CF3COOH adsorbed on bare Cu(111), coverage 1.14 per nm², intact by r²SCAN+rVV10 → length of the shortest adsorbate-to-surface O-Cu bond 2.12 Å, largest-magnitude change in O-H bond length on adsorption (signed) 0.033 Å, largest-magnitude change in C-O bond length on adsorption (signed) -0.032 Å, largest-magnitude change in C-F bond length on adsorption (signed) -0.004 Å